At the PBEsol level, CsRb₂NbSe₃Te (space group Cm, monoclinic) (remark: doubtful: the cell and its end members may not have kept one structure) shows a formation energy referenced to the R3m phases of Rb₃NbSe₃Te and Cs₃NbSe₃Te of -1.084 meV atom⁻¹.